Simulation summary

UMg2Na3Te6 (C2/m, #12) (300 K) was studied in r2SCAN+rVV10, where its frequency ω at which the normalized cumulative κ$_{L}$ of 100 nm grains reaches 50% equals 38 cm^-1 and its frequency ω at which the normalized cumulative κ$_{L}$ of 100 nm grains reaches 90% equals 76 cm^-1.

CaIn2SnO6 (R3) (at 300 K) was studied in r²SCAN, where its frequency ω at which the normalized cumulative κ$_{L}$ of 100 nm grains reaches 50% equals 81 cm^-1 and its frequency ω at which the normalized cumulative κ$_{L}$ of 100 nm grains reaches 90% equals 186 cm^-1.

Ba$_{2}$ZnBi$_{2}$ (#72) (at 300 K) was studied in r2SCAN+rVV10, where its frequency ω at which the normalized cumulative κ$_{L}$ of 100 nm grains reaches 50% equals 34 cm^-1 and its frequency ω at which the normalized cumulative κ$_{L}$ of 100 nm grains reaches 90% equals 72 cm^-1.

NaNd$_{3}$GeS$_{7}$ (#173) (at 600 K) was studied in r²SCAN, where its frequency ω at which the normalized cumulative κ$_{L}$ of 100 nm grains reaches 50% equals 45 cm^-1 and its frequency ω at which the normalized cumulative κ$_{L}$ of 100 nm grains reaches 90% equals 115 cm^-1.

Within r2SCAN+U+rVV10, O1-NiO2 (P-3m1) (at 300 K) is found to have a frequency ω at which the normalized cumulative κ$_{L}$ of 100 nm grains reaches 50% of 204 cm^-1 and a frequency ω at which the normalized cumulative κ$_{L}$ of 100 nm grains reaches 90% of 386 cm^-1.

Within r²SCAN, Ba$_{2}$CaCu$_{3}$F$_{14}$ (#15) (at 300 K) is found to have a frequency ω at which the normalized cumulative κ$_{L}$ of 100 nm grains reaches 50% of 46 cm^-1 and a frequency ω at which the normalized cumulative κ$_{L}$ of 100 nm grains reaches 90% of 176 cm^-1.

Within r²SCAN, MgIn$_{2}$TiO$_{6}$ (#146) (at 300 K) is found to have a frequency ω at which the normalized cumulative κ$_{L}$ of 100 nm grains reaches 50% of 81 cm^-1 and a frequency ω at which the normalized cumulative κ$_{L}$ of 100 nm grains reaches 90% of 158 cm^-1.

SrIn2N2 (P63/mmc) (at 300 K) was studied in r²SCAN, where its frequency ω at which the normalized cumulative κ$_{L}$ of 100 nm grains reaches 50% equals 108 cm^-1 and its frequency ω at which the normalized cumulative κ$_{L}$ of 100 nm grains reaches 90% equals 167 cm^-1.

Within r2SCAN+U, MnIn$_{2}$SnO$_{6}$ (#146) (at 600 K) is found to have a frequency ω at which the normalized cumulative κ$_{L}$ of 100 nm grains reaches 50% of 74 cm^-1 and a frequency ω at which the normalized cumulative κ$_{L}$ of 100 nm grains reaches 90% of 181 cm^-1.

TaRuAs (#216) (at 300 K) was studied in r²SCAN, where its frequency ω at which the normalized cumulative κ$_{L}$ of 100 nm grains reaches 50% equals 104 cm^-1 and its frequency ω at which the normalized cumulative κ$_{L}$ of 100 nm grains reaches 90% equals 185 cm^-1.

Within r²SCAN, ScAl$_{2}$CON (#166) (at 300 K) is found to have a frequency ω at which the normalized cumulative κ$_{L}$ of 100 nm grains reaches 50% of 208 cm^-1 and a frequency ω at which the normalized cumulative κ$_{L}$ of 100 nm grains reaches 90% of 388 cm^-1.

Within r²SCAN, Ag$_{2}$Cr$_{2}$SnS$_{6}$ (#12) (at 600 K) is found to have a frequency ω at which the normalized cumulative κ$_{L}$ of 100 nm grains reaches 50% of 74 cm^-1 and a frequency ω at which the normalized cumulative κ$_{L}$ of 100 nm grains reaches 90% of 167 cm^-1.